DFT results

tetragonal SrMg₂Cd₂ (I4/mmm) was studied in r²SCAN+rVV10, from the optical spectrum, where its plasma frequency of the conduction electrons equals 6.49 eV.
tetragonal LiMg₄InSn (P4/mmm) (wavelength: 250, thickness: 10) was studied in PBEsol, for the best-conducting or the mean polarisation (remark: above a zero of ε1 at 0.70 eV that is too damped to count), where its lowest plasmon energy ħω_p (highest-conductivity or averaged polarization) equals 11.29 eV.
Within r2SCAN meta-GGA, H-LaBO3 (P21/m) (temperature: 300) is found to have a phonon thermal conductivity κ_ph in the direction where it is highest, from the Boltzmann equation with r2SCAN at 300 K of 3.15 W/mK, a 300 K lattice thermal conductivity (LTC) in the lowest-κ direction from r2SCAN Boltzmann transport calculations of 1.75 W/mK, a max-to-min anisotropy ratio of the phonon thermal conductivity at 300 K from r²SCAN BTE calculations of 1.80, an average LTC at 300 K excluding isotope scattering, from r2SCAN Boltzmann transport calculations of 2.50 W/mK, an average frequency-normalised phonon linewidth at 300 K (Boltzmann transport, r2SCAN) of 5.9 % and an off-diagonal fraction κ_OD/κ_L at 300 K (BTE, r2SCAN) of 15 %.
Within HSE06 hybrid DFT, trigonal KNaLiP (P3̄m1) is found to have a calculated minimum direct energy gap of 1.26 eV.
trigonal Li₂Ge (P3̄m1) was studied in DFT (PBEsol), where its E_form equals -0.4 eV/atom.
tetragonal KCuCdTe₂ (I4̄m2) was studied in r²SCAN+rVV10, where its net magnetic moment μ equals 0.0 μB/atom.
InHCl2 (Immm) was studied in r2SCAN meta-GGA, where its calculated minimum direct energy gap equals 3.41 eV.
Within r²SCAN, from the optical spectrum, Li5Pt3Sb3 (R3m) is found to have a plasma frequency of the conduction electrons of 5.10 eV.
Within r²SCAN, harmonic, monoclinic WNiB₂ (P2₁/m) is found to have an edge wavenumber ratio ν_high/ν_low for the first gap in the r2SCAN lattice vibration spectrum (1 in the absence of a gap) of 1.44, a phonon cutoff frequency from r2SCAN of 853 cm⁻¹, a r2SCAN wavenumber of the lowest Γ-point optical phonon (negative when imaginary) of 111 cm⁻¹, a Ni phonon band center from r2SCAN of 156 cm⁻¹, an RMS displacement of Ni along one axis at 298 K (r2SCAN) of 0.085 Å and an RMS displacement of Ni along one axis at 0 K (r2SCAN) of 0.0454 Å.
Within r2SCAN meta-GGA, tetragonal HgTl₂ (I4/mmm) is found to have a D_calc of 11.76 g/cm^3, an E_coh per atom of 1.54 eV/atom and an electronic DOS g(E_F) of 0.579 per eV per atom.
Within HSE06 hybrid DFT, rhombohedral SrCdSn₂O₆ (R3) is found to have a calculated minimum direct energy gap of 3.38 eV.
rhombohedral NaAcS₂ (R3̄m) (no spin) was studied in r2SCAN meta-GGA, where its D_calc equals 4.64 g/cm^3 and its E_coh per atom equals 4.71 eV/atom.
hexagonal H₂Si₂O₃ (P6mm) was studied in HSE06 hybrid DFT, where its calculated energy gap equals 8.0 eV.
orthorhombic AlOBr (Pca2₁) was studied in r²SCAN+rVV10, where its net magnetic moment μ equals 0.0 μB/atom.
Within r2SCAN meta-GGA, orthorhombic KB₂P₂ (Pmc2₁) is found to have a calculated energy gap of 0.0 eV.
trigonal KNi₂AlO₆ (P3̄1m) was studied in DFT (PBEsol), where its phonon frequency ω of the strongest Raman-active mode with ω > 50 cm⁻¹ equals 602 cm⁻¹, its Raman scattering efficiency of the strongest peak above 50 cm⁻¹ equals 1927.8 10⁻⁹ per cm and steradian, its Raman efficiency summed over all non-longitudinal modes above 50 cm⁻¹ equals 3861.2 10⁻⁹ per cm and steradian, its area of the dominant Raman line normalised to that of the whole spectrum equals 50 % and its frequency of the highest optical mode at q = 0 neglecting LO–TO splitting equals 669 cm⁻¹.